Calculated properties

Calculations on Hf₄CdC₃ (space group P6₃/mmc) with r2SCAN, from the Fermi surface yield an average plasma frequency ωp of 3.53 eV. Calculations on ScTe (space group P6₃/mmc) with r2SCAN+rVV10, from the Fermi surface yield an average plasma frequency ωp of 2.33 eV. With r2SCAN, from the Fermi surface, we obtain for Ni3RhSi4 (space group Pm) an average plasma frequency ωp of 4.23 eV. Calculations on LiCa₃Te₄ (space group Pm3̄m) with r2SCAN+rVV10, from the Fermi surface yield an average plasma frequency ωp of 1.93 eV. With r2SCAN, from the Fermi surface, we obtain for epsilon-Ti₂N an average plasma frequency ωp of 3.94 eV. Calculations on Sc₅As₄Te (space group Immm) with r2SCAN+rVV10, from the Fermi surface yield an average plasma frequency ωp of 3.10 eV. With r2SCAN, from the Fermi surface, we obtain for BaNb₄O₅F (space group P4/mmm) an average plasma frequency ωp of 3.02 eV. With r2SCAN+rVV10, from the Fermi surface, we obtain for Mg2ZrSn (space group P4/nmm) an average plasma frequency ωp of 4.04 eV. Calculations on Hg₂SiF₅ (space group P2₁/m) with r2SCAN+rVV10, from the Fermi surface yield an average plasma frequency ωp of 3.44 eV. With r2SCAN+rVV10, from the Fermi surface, we obtain for HgZrS₂ (space group C2/m) an average plasma frequency ωp of 2.05 eV. With r2SCAN, from the Fermi surface, we obtain for Ni5GaAl2 (space group Cmmm) an average plasma frequency ωp of 3.97 eV. Calculations on Y₂CuGaGe₂ (space group P6̄m2) with r2SCAN, from the Fermi surface yield an average plasma frequency ωp of 4.34 eV. With r2SCAN, from the Fermi surface, we obtain for WRh5 (space group P-62m) an average plasma frequency ωp of 5.12 eV. Calculations on SrPtSi (space group P213) with r2SCAN, from the Fermi surface yield an average plasma frequency ωp of 2.78 eV. With r2SCAN, from the Fermi surface, we obtain for Mg₅Ta₃N₈ (space group R3̄m) an average plasma frequency ωp of 3.31 eV. Calculations on Pd2AsSe (space group P-6m2) with r2SCAN+rVV10, from the Fermi surface yield an average plasma frequency ωp of 5.55 eV. With r2SCAN+rVV10, from the Fermi surface, we obtain for Li₂HgBi (space group I4/mmm) an average plasma frequency ωp of 6.01 eV. Calculations on KPd₂Pb (space group P6₃/mmc) with r2SCAN, from the Fermi surface yield an average plasma frequency ωp of 4.36 eV. With r2SCAN, from the Fermi surface, we obtain for L12 YAl3 (space group Pm-3m) an average plasma frequency ωp of 6.06 eV. With r2SCAN, from the Fermi surface, we obtain for Hf2Ga3 (space group Fdd2) an average plasma frequency ωp of 3.53 eV. Calculations on CuAsTe (space group Pnma) with r2SCAN, from the Fermi surface yield an average plasma frequency ωp of 1.77 eV. Calculations on Hf₂S₃ (space group C2/m) with r2SCAN, from the Fermi surface yield an average plasma frequency ωp of 4.20 eV. Calculations on Pt₃Au₂ (space group R3̄m) with r2SCAN, from the Fermi surface yield an average plasma frequency ωp of 5.82 eV. With r2SCAN+rVV10, from the Fermi surface, we obtain for NbS₃-HP (space group P2₁/m) an average plasma frequency ωp of 1.92 eV.